| formula | symmetry | system | theory | remark | result |
|---|---|---|---|---|---|
| tetragonal Ir2NbCd | P4/mmm, #123 | - | r2SCAN+rVV10 | - | atomic volume 16 Å^3/atom |
| LuBiO3 | R-3 | at 6 GPa | PBE0 | - | theoretical smallest direct gap 4.299 eV |
| tetragonal CdSc2Mg | P4/mmm, #123 | - | DFT (r2SCAN) | - | basal-plane resistivity scaling figure of merit (ρ_0λ) 15.57 10⁻¹⁶ Ω m²; ρλ figure of merit for c-axis transport 8.698 10⁻¹⁶ Ω m² |
| tetragonal IrB | P4/nmm, #129 | - | DFT (r2SCAN) | - | bulk resistivity at room temperature 15 uOhm cm |
| orthorhombic ScZrY2P2 | Immm, #71 | under biaxial strain of -1.6% in the (001) plane | PET-OMAD-S (machine-learned potential) | - | strain energy 5.573 meV/atom; average in-plane normal stress (+ tensile, − compressive) -2.871 GPa |
| orthorhombic GaAlO2Cl2 | Pmm2, #25 | - | r2SCAN+D3(BJ) | - | heat of formation -2.2 eV per atom |
| Ti3NbNi2 | Fmm2 | - | DFT (r2SCAN) | - | theoretical bandgap energy 0.0 eV |
| tetragonal AgNb8 | I4/mmm, #139 | under biaxial strain of +0.5% in the (001) plane | PET-OMat-S (machine-learned potential) | without LO-TO splitting | top zone-centre optical mode 208 1/cm |
| rhombohedral AlZnSbTe | R3m, #160 | - | DFT-PBEsol | - | elastic stiffness constant C13 28.33 GPa; elastic stiffness constant C33 98.25 GPa; elastic stiffness constant C44 23.43 GPa; Poisson's ratio from the Hill-averaged bulk and shear moduli 0.280; v_L (polycrystal) 4.173 km s⁻¹; speed of sound (shear waves, polycrystal) 2.307 km s⁻¹ |
| tetragonal CuK4CsO2S | P4/mmm, #123 | - | DFT (r2SCAN) | - | heat of formation -1.2 eV per atom |
| monoclinic Cu3SrBa2O6 | C2/m, #12 | under biaxial strain of +0.8% in the (100) plane | DFT (r2SCAN) | - | lowest zone-center optical phonon frequency (negative if imaginary) 104.7 1/cm |
| orthorhombic Zn3Mg2Se4Te | Imm2, #44 | - | AK13 | - | mean electronic dielectric constant ε_∞ 4.953; mean long-wavelength refractive index 2.225 |